Computed values

* Hg3Mo8Se16 (space group P-3m1), (0001) surface: r2SCAN+rVV10 surface energy 0.19 J/m2
* Cu4Au2Be2Te3 (space group P-4m2, no. 115), (113) surface: r2SCAN surface energy 0.52 J/m2
* Mn3Co3GeSiP (space group P-6, no. 174), (10-11) surface: r2SCAN surface energy 1.83 J/m2
* Ag2Sn2Te3 (space group P21/c, no. 14), (11-1) surface: r2SCAN+rVV10 (remark: perhaps lowered by a distortion) surface energy 0.34 J/m2
* Sn3Te2Se (space group Pnma), (301) surface: r2SCAN surface energy 0.17 J/m2
* Co3NiSi4 (space group R3, no. 146), (01-12) surface, spin polarization neglected: r2SCAN surface energy 1.73 J/m2
* KFeS2 (potassium dithioferrate) (space group C2/c, no. 15), (100) surface: r2SCAN surface energy 0.45 J/m2
* ScIn5O8 (space group R-3m, no. 166), (01-12) surface: r2SCAN+rVV10 (remark: may be polar) surface energy 1.00 J/m2
* Fe8Co3Pt (space group I4/mmm, no. 139), (112) surface: r2SCAN surface energy 2.60 J/m2
* Sr4IrO6 (space group R-3c), (13-41) surface: r2SCAN (remark: may be polar) surface energy 1.14 J/m2
* ZnF2 (zinc fluoride) (space group Pbcn, no. 60), (120) surface: r2SCAN surface energy 0.68 J/m2
* LiVO3 (lithium metavanadate) (space group R3c, no. 161), (01-15) surface: r2SCAN surface energy 0.78 J/m2
* ordered Mg0.5Zn0.5O (space group Pna21, no. 33), (010) surface: r2SCAN surface energy 1.35 J/m2
* ScInGa2S6 (space group P31, no. 144), (01-11) surface: r2SCAN surface energy 0.46 J/m2
* LiThSb2 (space group I4/mmm, no. 139), (114) surface: r2SCAN+rVV10 surface energy 0.88 J/m2
* NiPtCr2O6 (space group R3, no. 146), (10-14) surface: r2SCAN+U (remark: may be polar) surface energy 1.85 J/m2